{"formula": "rhombohedral Bi2Se3", "sg": "R-3m", "case": "Al substituting for Bi, 1 in 14", "xc": "r2SCAN+rVV10", "substitution energy [eV]": -0.87}
{"formula": "In3PSb2", "sg": "P-3m1, No. 164", "case": "(11-20) surface plane, 4.0 Å film", "xc": "HSE06 hybrid DFT", "remark": "doubtful: it includes the strain energy of another functional's geometry", "surface energy [J/m²]": 0.21}
{"formula": "CuMoO4-III", "sg": "P-1", "case": "(001) surface, 17.4 Å film", "xc": "DFT (PBEsol)", "remark": "not the ground state", "density of states within about 0.2 eV of the Fermi level [states/eV per atom]": 0.257, "spin polarisation near the Fermi level [%]": -20.33}
{"formula": "Zr3PdCu2Al3", "sg": "P31m", "case": "neutral Zr-on-Cu antisite, 27-atom cell", "xc": "DFT (PBEsol)", "density of states within about 0.4 eV of the Fermi level [states/eV per atom]": 0.623}
{"formula": "LaCu2Zn4 intermetallic", "sg": "I4/mmm, No. 139", "case": "(101) surface plane, 4.0 Å film", "xc": "MACE-MPA-0 (machine-learned potential)", "surface energy [J/m²]": 1.01}
{"formula": "AuCu2", "sg": "I4/mmm", "case": "(110) surface, 8.6 Å film", "xc": "N12", "remark": "doubtful: it includes the strain energy of another functional's geometry", "surface energy [J/m²]": 1.15}
{"formula": "Ba4AuPSeS", "sg": "Pm", "xc": "r2SCAN meta-GGA", "volume [Å³ per atom]": 35.8}
{"formula": "Cd4FeOTe2Se2", "sg": "C2, No. 5", "xc": "TPSS", "magnetic moment [μB per atom]": 0.40}
{"formula": "hafnium titanium nitride (HfTiN2)", "sg": "R-3m, No. 166", "xc": "DFT (PBEsol)", "density of states within about 0.4 eV of the Fermi level [states/eV per atom]": 0.394}
{"formula": "ruthenium iridium oxide (RuIrO4)", "sg": "I4_1md, No. 109", "case": "(110) surface plane, 11.2 Å film", "xc": "HSE06 hybrid DFT", "density of states within about 0.2 eV of the Fermi level [states/eV per atom]": 0.380}
{"formula": "double perovskite Ca2FeSbO6", "case": "neutral He_i, 40-atom cell", "xc": "SOGGA", "remark": "not the ground state", "net spin moment of the cell [μB]": 20, "largest spin moment on one atom [μB]": 3.978}
{"formula": "T′-lanthanum cuprate", "sg": "I4/mmm, No. 139", "case": "Ca_Cu, 1 in 5", "xc": "vdW-DF3-opt1", "remark": "doubtful: it includes the strain energy of another functional's geometry", "substitution energy [eV]": -4.29}
{"formula": "Ti4GeC2Bi", "sg": "P-6m2, No. 187", "case": "(11-20) surface plane, 7.9 Å film", "xc": "HSE06 hybrid DFT", "remark": "doubtful", "density of states within about 0.2 eV of the Fermi level [states/eV per atom]": 0.375}
{"formula": "Co3Pd2Ni3 intermetallic", "sg": "R3m, No. 160", "xc": "PET-OMat-S (machine-learned potential)", "volume [Å³ per atom]": 12.1}
{"formula": "CoCu2Al4 intermetallic", "sg": "R-3m, No. 166", "case": "neutral O_i, 28-atom cell, from the pure elements", "xc": "r2SCAN meta-GGA", "formation energy [eV]": -2.95}
{"formula": "Au2Ag8Zn intermetallic", "sg": "C2/m, No. 12", "xc": "PET-MAD-S 1.6 (machine-learned potential)", "shear modulus (Hill average) [GPa]": 27.34, "Young's modulus (Hill average) [GPa]": 74.59, "Poisson's ratio (Hill average)": 0.364, "longitudinal speed of sound in a polycrystal [km/s]": 3.316, "transverse speed of sound in a polycrystal [km/s]": 1.534, "elastic Debye temperature [K]": 199.4}